DFT results

compound & space group & case & functional & result \\
\hline
boron carbide (B$_4$C) & Cm & $\mathrm{S_{C}}$ defect, Wyckoff 2a site, 6-fold coordinated by B, mean neighbour distance 1.74 Å & DD-RSH-CAM & shortest S–B bond length, q = -2 1.78 angstrom; S off-site displacement, q = -2 0.85 angstrom \\
BN & F-43m & S on N's site & DD-RSH-CAM & shortest S–B bond length, q = +1 1.78 angstrom; S off-site displacement, q = +1 0.00 angstrom \\